Computed values

At the r²SCAN on HSE06 geometries level, a Fe-on-Ga substitution adjacent to a S-on-N substitution (FeGa–SN) in GaN (charge 0, spin 2, about Cs symmetry, nucleus: N with 4 Ga at 1.96 to 1.97 Å, 2.8 Å from the atom with the most spin) (remark: in a test radical the isotropic part was over 25% off the all-electron value) shows a ¹⁴N isotropic hyperfine coupling constant of 3.83 MHz and a ¹⁴N anisotropic hyperfine constant b (A∥ = a + 2b) of 0.45 MHz. At the r²SCAN + T-matrix and Boltzmann transport level, interstitial Fe in beta-Ga2O3 [C2/m] (charge +3, 5 unpaired electrons, no free-carrier scattering, 1e20 defects/cm³) (remark: this method missed its lab check on dopants that give free carriers; the defect's scattering is probably a little low; leaves out scattering by the defect's spin or reorientation) shows an average phonon-defect relaxation rate 1/τ at 1.5 THz, force-constant change only of 20 ns⁻¹, an average phonon-defect relaxation rate 1/τ at 2 THz, force-constant change only of 140 ns⁻¹, an average phonon-defect relaxation rate 1/τ at 3 THz, force-constant change only of 210 ns⁻¹, an average phonon-defect relaxation rate 1/τ at 4 THz, force-constant change only of 160 ns⁻¹ and an average phonon-defect relaxation rate 1/τ at 6 THz, force-constant change only of 180 ns⁻¹. At the HSE06 on r²SCAN geometries level, a Ga atom (bonded to 4 O at 1.81 to 1.88 Å) (the highest in coupling of 4 such) in non-crystalline Ga-Zn oxide of metal composition Ga:Zn = 5:1 (sample 6, generated by quenching, no defect introduced) (remark: such values missed their lab check; a learned potential made the glass) shows a ⁷¹Ga quadrupolar coupling constant C_Q of 25.0 MHz. At the r²SCAN+rVV10 level, a cluster of 3 Pt atoms on the bare TiC(100) surface (not reacted with the substrate) (remark: this method missed its lab check) shows an energy of the non-flat (heaped or upright) geometry referenced to the flat-lying geometry of 1.13 eV. According to ωB97M-V/C-PCM//B3LYP-D4, F⁻-mediated splitting of SiF3-OSiH3 (SiO2 model cluster) at its Si–O bond under aqueous conditions (no additional explicit waters, 1 M etchant, associative pathway) (remark: this method missed its lab check; rough, as its top isn't a saddle; with so few waters the barrier may be far off) has an effective activation Gibbs energy at 25 °C (maximum rise above the lowest preceding minimum, reactants included) of 166.8 kJ/mol and a log10 of the Eyring rate constant per bond (s⁻¹) at 25 °C and 1 M etchant of -16.4. According to B2GP-PLYP-D3(BJ)//ωB97X-D3(BJ), the gas-phase dissociative electron attachment e⁻ + PtF(acac) → PtF + acac⁻ (acac: acetylacetonato) (remark: not checked against measurements) has a 0 K thermochemical threshold energy of 1.13 eV. According to HSE06, O vacancy with added S near the amorphous HfO2/amorphous InGaZnO4 interface (0.0 angstroms inside the HfO2 (amorphous) from interface 1) (remark: one site in one model; includes a wider rearrangement of the stack; a lower structure may be missing; the defect moves or rebonds away from this site; not checked against measurements) has a passivation ΔE (exothermic negative) for atom exchange with orthorhombic S8, Fermi level at mid-gap in amorphous InGaZnO4 of -3.54 eV and an E_pass for H2S passivation with H2 evolution, negative if exothermic, EF = midgap of amorphous InGaZnO4 of -3.11 eV. According to rev-vdW-DF2, the band of the O-H stretch of hydrogen-bonded OH bonded to Si (the higher in wavenumber of 2 such; one mode per cell) at the reacting site after the step O-SiMe3* + SiH2(NEt2)2 → O-SiH2(NEt2)* + SiMe3(NEt2) (earlier: SiMe3(NMe2) binds at O-H and loses NMe2 as HNMe2) on hydroxylated α-cristobalite SiO2(101) (single silanols, 4.9 OH/nm²) (simulation cell of 1.6 nm²) (remark: not checked against measurements; the product may have lower forms) has an IR band intensity per simulation cell (electric field along the surface normal) of 19 km/mol. At the RPBE ΔSCF on r²SCAN+rVV10 geometries level, a C atom (bonded to 2 F, and to 2 Ru of the surface) of intact adsorbed CF2 on Ru(0001), with a quarter layer of O in hcp hollows (2×2) (coverage 0.99 per nm²) (remark: not checked against measurements; at best metastable, as a reacted form is lower) shows a C 1s BE shift from C with 2 bonded F neighbors in CF2 vapor (WF of the adsorbate-free surface added) of -6.13 eV. According to r²SCAN+rVV10, the reaction Al* + 3 F* + 2 CH3COOH(g) → Al vacancy + AlF(CH3COO)2(g) + 2 HF(g) at a top Al atom (originally bonded to 3 F and 3 O) on fluorinated α-Al2O3(0001), with 10.2 F per nm² (in a rebuilt form of the surface, 1.37 nm² cell) (remark: this method missed its lab check on which materials etch; the surface has many rebuilt forms, and lower ones may exist) has an overall energy of reaction per atom etched of 4.35 eV. According to HSE06, the Ga interstitial at the a-SiO2/a-InGaZnO4 interface, structural model 2 (2.3 Å into the amorphous SiO2 from interface 2, bonded to 5 O at charge +3, bonded to 1 O at charge +1, Fermi level at the VBM of amorphous InGaZnO4, against α-Ga) (remark: one site in one model; not converged with the cell's size; an unsure charge correction; its depth differs with its charge; a hybrid's energy for a metal is a doubtful reference; not checked against measurements) has a defect formation energy in charge state +3 of -7.91 eV. According to r2SCAN, a Pd-on-Cd substitution (PdCd) in CdTe (total magnetization (μB): 2 for q = 0, 1 for q = -1) (remark: from an extrapolated curve; such barriers missed their lab check, and real ones can be far lower) has a classical activation energy for electron capture at charge 0, from the CC diagram of 0.19 eV and a classical h⁺ capture barrier (CCD curve crossing, q_initial = -1) of 0.43 eV. According to r2SCAN, the bound O–vacancy pair, with the vacancy on the C site, in VC [Fm-3m] (O coordinated by 6 V) (remark: run without spin, though r2SCAN would give the crystal moments) has a lowest of the three local vibrational mode energies of O (host atoms fixed) of 43 meV, a second-lowest of the three local vibrational mode energies of O (host atoms fixed) of 43 meV and a vibrational quantum hν of O in a rigid host (stiffest of three modes) of 43 meV. At the transition-state theory with Eckart tunneling on PW6B95-D3(BJ)//ωB97X-D3(BJ) level, the homogeneous gas-phase abstraction Rh(η5-C5H4Et)(CO)2 + CH3 → Rh(cyclo[C(CH2CH2)CHCHCHCH])(CO)2 + CH4 (remark: not checked against measurements) shows a log10 rate constant (cm3 molecule-1 s-1, 100 °C, high-P limit) of -19.0, a log10 rate constant (cm3 molecule-1 s-1, 200 °C, high-P limit) of -18.0, a log10 rate constant (cm3 molecule-1 s-1, 300 °C, high-P limit) of -17.3 and a log10 rate constant (cm3 molecule-1 s-1, 400 °C, high-P limit) of -16.7. According to r²SCAN + T-matrix, interstitial F (F_i) in diamond (C) (electrically neutral, paramagnetic with 1 unpaired e⁻) (remark: not checked against measurements; leaves out scattering by the defect's spin or reorientation; rough, as an atom is too loosely held to be harmonic) has a lowest resonance frequency in phonon scattering from the phase shifts, including broad resonances of 2.9 THz. At the r²SCAN ΔSCF on r²SCAN+rVV10 geometries level, an N atom (bonded to 2 C and Si, and to Hf of the surface; one of 2 alike) of intact adsorbed SiH(NMe2)3 on HfO2(-111) (monoclinic, fluorinated, F coverage 18.3 nm⁻²) (surface concentration Γ = 0.76 nm⁻²) (remark: its lab check passed, but had no case like this; the surface is metastable, as it has a lower form; a bond of the surface opens) shows a N 1s core ionization energy (relative to the vacuum level of the surface with no adsorbate, calibrated using one experimental peak) of 406.60 eV. At the transition-state theory with Eckart tunneling on PW6B95-D3(BJ)//ωB97X-D3(BJ) level, the gas-phase reaction Hf(MeCp)2(CH3)2 + SiH(NH2)3 → HfH(MeCp)2(CH3) + Si(CH3)(NH2)3 (second reactant: a molecular model of a hydride on nitride; surface modeled: silicon nitride) (remark: not checked against measurements) shows a log10 rate constant (cm3 molecule-1 s-1, 100 °C, high-P limit) of -26.1, a log10 rate constant (cm3 molecule-1 s-1, 200 °C, high-P limit) of -24.4, a log10 rate constant (cm3 molecule-1 s-1, 300 °C, high-P limit) of -23.2 and a log10 rate constant (cm3 molecule-1 s-1, 400 °C, high-P limit) of -22.4. According to r²SCAN on r²SCAN+rVV10 geometries, a surface Zn atom (bonded to 3 F and O, and to Cl of the adsorbate; 1.3 Å below the adsorbate-free surface's top heavy atom) beside reacted TaCl5 (split into Cl4Ta (on F, O and Zn) and Cl (on Zn)) on fluorinated wurtzite ZnO(10-10), with 11.9 F per nm² (coverage 0.75 per nm²) (remark: the surface is metastable, as it has a lower form; other products may be lower) has a ground-state partial charge on Zn from Bader analysis of 1.38 e and a Bader charge of Zn with the core hole (hole charge included) of 1.97 e. According to HSE06, V_As near the Al0.25Ga0.75As/GaAs(001) interface, with the Al0.25Ga0.75As pseudomorphic (9.2 Å from interface 1 on the GaAs side, site with 4 Ga neighbors) (remark: one site in one model; a metastable level; the defect moves or rebonds away from this site; not converged with the cell's size; this method missed its lab check) has a vertical CTL from q = -2 to q = -3 with respect to the GaAs VBM of 0.99 eV, a structural relaxation energy after vertical charging, q = -2 to q = -3 of 0.27 eV, a vertical CTL from q = -3 to q = -2 with respect to the GaAs VBM of 0.57 eV, a structural relaxation energy after vertical charging, q = -3 to q = -2 of 0.15 eV and a mass-weighted distortion ΔQ (-2/-3) of 3.4 amu^½ Å. According to HSE06 ΔSCF, a Si atom (bonded to 1 H at 1.47 Å, 2 O at 1.64 to 1.68 Å and 1 N at 1.76 Å; bonded to the added H; 1.7 Å into the amorphous Si4O5N2 from the interface) at an O vacancy with added H (charge 0; spin moment 1 μB; 0.3 Å into the amorphous Si4O5N2 from the interface) in a stack of (001)Si/Si4O5N2 structure (remark: atoms' shifts narrowly missed their lab check; one small model of the interface; the mean of any spin-split line; the frozen core made Si's shifts 12% too large in test molecules) has a change in the same atom's Si 2p binding energy on introducing the defect of -0.63 eV. According to r²SCAN on r²SCAN+rVV10 geometries, a C atom (in C8H20N2OTa; bonded to 2 H, N and C; one of 2 alike) of the adsorbed product of the step O-Ta(NtBu)(NEt2)2* + H2O → O-Ta(NtBu)(NEt2)(OH)* + HNEt2 (earlier: Ta(NtBu)(NEt2)3 binds at O-H and loses NEt2 as HNEt2) on amorphous InGaZnO4 with 6.9 OH per nm² (coverage 0.86 per nm²) (remark: one small patch, and a learned potential made the glass; the surface is metastable, as it has a lower form; the product may have lower forms) has a ground-state partial charge on C from Bader analysis of 0.41 e, a Bader charge of C with the core hole (hole charge included) of -0.73 e and a ΔN_Bader of the adsorbate (core-hole state minus ground state, overestimates charge transfer) of 0.13. At the harmonic transition-state theory on optB88-vdW//rev-vdW-DF2 level, the reaction SiH3Cl* → SiH3* + Cl* on Co/Si-terminated CoSi(100) precovered with 3.2 Me-amd per nm² (1.56 nm² cell, Me-amd: N,N'-dimethylacetamidinate) (remark: the same calculation in rev-vdW-DF2 missed its lab check on clean surfaces' barriers; the surface itself rearranges; the layer rearranges into a higher form than its reference, and a lower one may exist; it may split as it lands; the layer has a lower arrangement that the search missed) shows a log₁₀ of the forward rate constant kf (s⁻¹) at 200 °C of 5.8, a log₁₀ of the forward rate constant kf (s⁻¹) at 300 °C of 7.1 and a log₁₀ of the forward rate constant kf (s⁻¹) at 400 °C of 7.9. At the ωB97X-D3(BJ) level, the homogeneous gas-phase protolytic reaction between WOF4 and PH3 producing WO(PH2)F3 and HF shows a molar reaction entropy ΔrS at T = 298 K and p = 1 bar of 3.4 J/(mol K) and a zero-point energy correction to the reaction enthalpy of 1.8 kJ/mol. According to r²SCAN ΔSCF on r²SCAN+rVV10 geometries, a surface Pd atom (bonded to 9 Pd, and to Xe of the adsorbate; level with the adsorbate-free surface's top heavy atom) beside reacted XeF2 (split into Xe (on Pd) and 2 × F (on Pd)) on bare Pd(111) (coverage 0.95 per nm²) (remark: its lab check passed, but had no case like this; other products may be lower) has an EB(Pd 3d5/2) (EF = 0, calibrated to one experimental line) of 334.91 eV, a ΔBE(Pd 3d5/2) vs. the substrate peak of -0.17 eV, a Pd 3d5/2 BE shift from the substrate line (initial-state part only) of -0.31 eV and a Pd 3d5/2 core-level shift from the substrate line (final-state part only) of 0.14 eV.